Calculated properties

GW (G₀W₀@PBE) gives Al4P3As (space group Amm2) (+2% biaxial strain in the (001) plane) a theoretical VBM–CBM gap of 1.97 eV.

DFT-PBE predicts that orthorhombic tantalum oxide (Ta2O5) (space group Cmmm) has an enthalpy of formation of -2.85 eV atom⁻¹. Measurements on Ta2O5 (β) find a formation enthalpy of -489 kcal/mol, or -3.029 eV/atom (powder, 298.15 K, combustion bomb calorimetry).